Computed values

PdMnSb (I-4m2) | SevenNet-0 (machine-learned potential) (remark: not the ground state; doubtful) | formation energy per atom -0.30 eV per atom
TiSiC2 (P63mc) | PBEsol | formation energy per atom -0.07 eV per atom
TiNbCGe (R3m) | PET-MAD-S 1.6 (machine-learned potential) | formation energy per atom -0.72 eV per atom
Ba2HfCrO6 (I4/mmm) | PBE+U | formation energy per atom -3.18 eV per atom
MgCdAs2O7 (C2) | MACE-MPA-0 (machine-learned potential) | formation energy per atom -1.68 eV per atom
Sc5AlN6 (P-6m2) | PBEsol | formation energy per atom -1.78 eV per atom
In2PN (P-4m2) | PBE | formation energy per atom 0.08 eV per atom
ZnGeN2 (R3m) | PBEsol (remark: doubtful: it includes the strain energy of another functional's geometry) | formation energy per atom -0.13 eV per atom
LiMg6CrO8 (P4/mmm) | PBE+U | formation energy per atom -2.87 eV per atom
GaInNSb (R3m) | rev-vdW-DF2 | formation energy per atom -0.10 eV per atom
NbTaSi2 (Pmm2) | PBEsol | formation energy per atom -0.39 eV per atom
Pb2WO5 (C2/m) | PBE | formation energy per atom -1.79 eV per atom